Computed values

Ca3Pd2Ga9 (space group Immm), (012) surface; r²SCAN; surface formation energy 1.0 J/m2
cubic RhSbTe (space group P213, no. 198), (1 1 0) facet; r2SCAN+rVV10; surface formation energy 1.4 J/m2
monoclinic Y15MoO32 (space group Cm, no. 8), (1 1 0) facet; r²SCAN; surface formation energy 0.7 J/m2
triclinic Ba3P2Se4O4 (space group P-1, no. 2), (0 1 0) facet; r2SCAN+rVV10; surface formation energy 0.5 J/m2
triclinic Ga27As26N (space group P1, no. 1), (0 1 2) facet; r²SCAN; surface formation energy 0.9 J/m2
rhombohedral PdNi8Mg2Pr (space group R-3m, no. 166), (11-26) facet; r²SCAN; surface formation energy 1.7 J/m2
B2 CdLa, (2 1 1) facet; r²SCAN; surface formation energy 0.9 J/m2
monoclinic Sn2Zn2SbP3 (space group C2, no. 5), (1 0 0) facet; r²SCAN; surface formation energy 0.7 J/m2
tetragonal AlFe4Si3 (space group P4/mmm, no. 123), (1 0 0) facet, NSP calculation; r²SCAN; surface formation energy 2.4 J/m2
monoclinic Ti8CdCa3F40 (space group Cm, no. 8), (1 0 0) facet; r²SCAN; surface formation energy 0.2 J/m2
Ba3SrSb2O9 (space group P-1), (1-11) surface; r²SCAN (remark: perhaps lowered by a distortion); surface formation energy 1.0 J/m2
RbBiZnTe3 (space group Cmcm), (132) surface; r2SCAN+rVV10; surface formation energy 0.4 J/m2
tetragonal ScSr4Ba11O16 (space group I4/mmm, no. 139), (3 0 1) facet; r²SCAN; surface formation energy 0.5 J/m2
CsSbTeO6 (space group Imma), (101) surface; r²SCAN; surface formation energy 1.0 J/m2
hexagonal MgSc2O (space group P63/mmc, no. 194), (20-21) facet; r2SCAN+rVV10; surface formation energy 1.3 J/m2
monoclinic Cd2Ge2SbAs3 (space group C2, no. 5), (1 0 1) facet; r2SCAN+rVV10; surface formation energy 0.7 J/m2